Calculated properties

## CsK2BiF6 in #146
PBEsol results
remark: without LO-TO splitting
highest Γ-point phonon frequency: 414 1/cm

## HfTiSi2S8 in #119, -2.25% [100] uniaxial strain, lateral dimensions fixed
PBE0 results
computed band-gap energy: 2.58 eV

## Rb2CaThO4 in P2/m, +3.6% biaxial strain in the (010) plane
HSE06 results
computed band-gap energy: 4.28 eV

## YScW10 in #12
HSE06 results
near-Fermi-level density of states (DOS, window half-width ≈ 0.4 eV): 0.524 states/eV per atom
mixing energy relative to ScW5 and YW5 in the Cmmm structure: 4.684 meV/atom

## Rb4HFBr2 in #10
r2SCAN results
CBM effective mass: 0.97 mₑ

## RhAl6Ge2 in P-62m
PBEsol results
near-Fermi-level density of states (DOS, window half-width ≈ 0.2 eV): 0.210 states/eV per atom

## In5AlN6 in #156
r2SCAN results
crystal density: 6.441 g/cm³
mean distance to the closest neighbouring atom: 2.087 Å
cell length a: 3.470 Å
lattice parameter c: 16.93 Å
mean N-site bond distance (CN = 4): 2.124 Å

## BaSr2Cd in #139
HSE06 results
wavenumber of the lowest-lying optical phonon at the Brillouin zone centre (negative if imaginary): 40.89 1/cm

## wurtzite boron nitride
DD-PBE0 results
computed band-gap energy: 6.99 eV
experimental value: BN (phase not stated): band gap 6.4 eV (300 K, indirect)

## Ba3In2O6 in I4/mmm, -1% uniaxial strain along [110]
HSE06 results
computed minimum direct band gap: 2.885 eV

## Ba2PdCuSb2 in #187
PBEsol results
near-Fermi-level density of states (DOS, window half-width ≈ 0.2 eV): 0.369 states/eV per atom
arithmetic mean of the Voigt and Reuss shear moduli: 27.64 GPa
Hill Young's modulus E_H: 70.90 GPa
C11: 108.0 GPa
C12: 55.97 GPa
C13: 27.19 GPa

## Mo3N2 in #167
PBEsol results
intrinsic resistivity at 300 K: 37.3 μΩ-cm